Task: estimate the DFT-r2SCAN result for orthorhombic ordered PbSe0.25Te0.75 (space group Cmmm).
Answer: isotropic shear modulus μ (Hill approximation) 26.76 GPa, Young's modulus E in the Hill approximation 66.77 GPa, Hill-averaged Poisson ratio 0.247, aggregate compressional wave velocity V_P 3.159 km/s, transverse wave speed c_T in a polycrystalline solid 1.830 km/s and θ_D from elastic constants 187.5 K